[PET-MAD] YPtP in #187, temperature: 1600: max(αa, αb, αc) − min(αa, αb, αc) for 300–1600 K (MD, universal ML potential) = 2.0 10⁻⁶/K